Relaxed structures from a DFT study of Cl on Se's site next to Ta on W's site in WSe2 (P63/mmc); 2H polytype, at the measured lattice

They can include metastable forms, forms that only their symmetry keeps from distorting, and reference structures, such as a clean host or a free molecule. Many lattices were held, and may come from another functional. Learned potentials proposed many of the starting structures, and made any amorphous part.

A supercell with the defect (1 Cl, 79 Se, 1 Ta and 39 W atoms), relaxed in r2SCAN:
120
Lattice="6.564 -11.3692 0 3.282 0 12.96 -11.487 -8.5269 0" pbc="T T T"
Se -3.284 -18.949 1.572
Se -4.925 -16.107 1.571
Se -1.643 -16.107 1.57
Se -6.565 -13.265 1.571
Se -3.284 -13.264 1.57
Se -0.001 -13.265 1.57
Se 3.281 -13.264 1.571
Se -8.207 -10.421 1.571
Se -4.925 -10.422 1.57
Se -1.642 -10.422 1.571
Se 1.64 -10.422 1.571
Se 4.921 -10.422 1.572
Se -6.566 -7.58 1.57
Se -3.284 -7.581 1.571
Se -0.001 -7.58 1.572
Se 3.28 -7.58 1.572
Se -4.925 -4.739 1.571
Se -1.643 -4.738 1.57
Se 1.638 -4.739 1.572
Se -0.002 -1.895 1.573
W -4.924 -18.001 3.241
W -1.642 -18.001 3.24
W -6.565 -15.159 3.241
W -3.283 -15.159 3.24
W -0.001 -15.159 3.239
W -8.207 -12.318 3.237
W -4.925 -12.317 3.241
W -1.642 -12.317 3.239
W 1.64 -12.317 3.24
W 4.922 -12.317 3.242
W -9.848 -9.475 3.241
W -6.565 -9.475 3.24
W -3.284 -9.475 3.239
W -0.001 -9.475 3.24
W 3.281 -9.475 3.241
W -4.924 -6.633 3.24
W -1.642 -6.633 3.239
W 1.64 -6.633 3.243
W -3.283 -3.79 3.239
W -0.001 -3.79 3.242
Se -3.283 -18.949 4.909
Se -4.923 -16.107 4.909
Se -1.642 -16.106 4.908
Se -6.567 -13.264 4.909
Se -3.283 -13.264 4.908
Se -0.001 -13.264 4.908
Se 3.28 -13.265 4.91
Se -8.206 -10.425 4.909
Se -4.924 -10.422 4.909
Se -1.643 -10.422 4.908
Se 1.639 -10.422 4.91
Se 4.922 -10.422 4.91
Se -6.565 -7.579 4.909
Se -3.283 -7.58 4.909
Se -0.002 -7.58 4.91
Se 3.282 -7.581 4.911
Se -4.925 -4.737 4.908
Se -1.643 -4.738 4.909
Se 1.642 -4.737 4.911
Se -0.001 -1.895 4.91
Se -1.634 -17.997 8.042
Se -3.275 -15.158 8.042
Se 0.005 -15.156 8.044
Se 3.283 -15.157 8.047
Se -4.919 -12.317 8.045
Se -1.633 -12.318 8.044
Se 1.648 -12.315 8.048
Se -6.561 -9.474 8.044
Se 0.001 -9.479 8.047
Se 6.569 -9.473 8.046
Se 1.65 -6.653 8.034
Se -4.916 -6.629 8.045
Se -1.637 -6.633 8.049
Se 4.927 -6.627 8.049
Se -0.011 -3.775 8.034
Se 1.65 -0.949 8.048
Se 4.93 -12.314 8.051
Se -3.284 -9.479 8.05
Se 3.289 -9.473 8.051
Cl 3.309 -3.776 8.145
W -1.635 -16.104 9.712
W 1.641 -16.104 9.715
W -3.275 -13.263 9.711
W 0.005 -13.264 9.715
W 3.287 -13.264 9.718
W -4.931 -10.429 9.718
W -1.639 -10.428 9.716
W 1.644 -10.421 9.718
W 4.929 -10.421 9.717
W 8.214 -10.42 9.711
W -6.557 -7.578 9.711
W -3.281 -7.58 9.715
W 0.001 -7.588 9.716
W 3.298 -7.577 9.721
W 6.571 -7.576 9.712
W -1.645 -4.736 9.715
Ta 1.634 -4.744 9.736
W 4.946 -4.74 9.731
W 0.012 -1.886 9.72
W 3.293 -1.877 9.73
Se -1.634 -17.998 11.381
Se -3.275 -15.158 11.382
Se 0.004 -15.157 11.385
Se 3.281 -15.159 11.385
Se -4.913 -12.325 11.391
Se -1.636 -12.319 11.385
Se 1.646 -12.316 11.386
Se 4.929 -12.313 11.387
Se -6.564 -9.464 11.39
Se -3.281 -9.476 11.383
Se 0 -9.478 11.386
Se 3.29 -9.475 11.387
Se 6.574 -9.471 11.383
Se 1.642 -6.658 11.41
Se -4.919 -6.63 11.384
Se -1.638 -6.632 11.382
Se 4.938 -6.629 11.389
Se -0.02 -3.779 11.41
Se 3.311 -3.775 11.406
Se 1.654 -0.939 11.389
